Simulation summary

Q: What does PET-OMAD-S (machine-learned potential) give for nitratine (NaNO$_3$) (+0.75% (0001) biaxial strain)?
A: The strain-induced change in total energy is 0.276 meV atom⁻¹ and the avg. in-plane stress (+ = tension) is 0.464 GPa.

Q: What does DFT (PBEsol) give for alpha-Li$_2$O (+1.2% (001) biaxial strain)?
A: The strain-induced change in total energy is 1.590 meV atom⁻¹ and the avg. in-plane stress (+ = tension) is 2.608 GPa.

Q: What does PW91 give for InGaSb2 in P3m1 (-3% biaxial strain in the (0001) plane)?
A: The strain-induced change in total energy is 19.43 meV atom⁻¹ and the avg. in-plane stress (+ = tension) is -3.102 GPa.

Task: estimate the DFT (PBEsol) result for HfZr$_3$Nb$_2$N$_6$ in #156 (-0.5% (0001) biaxial strain) (remark: doubtful).
Answer: strain-induced change in total energy 0.896 meV atom⁻¹

Q: What does PET-OMat-S (machine-learned potential) give for Li$_2$AgBi in #216 (uniaxial [001] strain of +0.5%)?
A: The strain-induced change in total energy is 0.007 meV atom⁻¹ and the σ$_{uniaxial}$ (tensile > 0) is 0.016 GPa.

Q: What does DFT (r2SCAN) give for Nb3WO8 in Cmmm (+1.5% biaxial strain in the (100) plane) (remark: doubtful)?
A: The strain-induced change in total energy is 9.089 meV atom⁻¹.

Q: What does DFT (PBE) give for Mg2SnGeO6 in R3 (+1% uniaxial strain along [11-20])?
A: The strain-induced change in total energy is 0.797 meV atom⁻¹ and the σ$_{uniaxial}$ (tensile > 0) is 2.467 GPa.

Task: estimate the DFT-LDA result for high quartz (SiO$_2$) (uniaxial [1$\bar{1}$00] strain of +1.5%).
Answer: strain-induced change in total energy 1.079 meV atom⁻¹ and σ$_{uniaxial}$ (tensile > 0) 1.742 GPa